Calculated properties

Calculations on hexagonal Mg2Ga in P-62m with DFT-r2SCAN yield an average QTAIM charge of Mg of 1.46 e and an average QTAIM charge of Ga of -2.92 e.
With DFT-r2SCAN, we obtain for orthorhombic ErVB4 in Pbam a G of 210 GPa, a Young modulus of 478 GPa, a Poisson's ratio ν of 0.14, a crystallographic density D_x of 7.38 g cm⁻³, an incompressibility K of 219 GPa and a universal anisotropy index A^U of 0.15.
With DFT-r2SCAN, we obtain for Mg4Rh5Ir in P4/mmm a minimum Mg–Rh interatomic distance of 2.65 angstrom and a minimum Rh–Ir interatomic distance of 2.67 angstrom.
Calculations on tetragonal Zr5Ru4Al in P4/mmm with DFT-r2SCAN yield an ε_2^inter(3 eV) of 21 and an ε_2^inter(5 eV) of 13.
Calculations on orthorhombic Cs2Bi2ZnSe5 in Pnma with r2SCAN+rVV10 shifted to the HSE06 gap yield an index of refraction for a-polarized light (589 nm) of 2.87, a n (E ∥ b, λ = 589 nm) of 3.25 and a refractive index at 589 nm for light polarized along c of 3.63.
Calculations on orthorhombic Pr2PtO4 in Cmce with DFT-r2SCAN yield a density of states effective mass for electrons of 4.7 mₑ, a conduction-band effective DOS at 300 K of 2.5e+20 cm⁻³, an E_CB2 − E_CB1 of 2.04 eV, an effective mass (holes) of 1.7 mₑ, a density-of-states mass m_d* for holes of 15 mₑ and an effective density of states in the valence band at 300 K of 1.4e+21 cm⁻³.
Calculations on monoclinic Ba5MnN5 in C2/m with DFT-r2SCAN yield an energy separation to the next valence band of the same spin of 0.03 eV.
With r2SCAN+rVV10, we obtain for C10H12N2O2 in P-1 a splitting of the top two valence bands of 0.05 eV.